Computed values

Crystal; Symmetry; System; Method; Remark; Equilibrium activation energy of diffusion by vacancies, from its most stable site [eV]
Os; P63/mmc; dissolved Na; optB86b-vdW on r²SCAN geometries; the same calculation in r2SCAN missed its lab check on differences between solutes; 5.79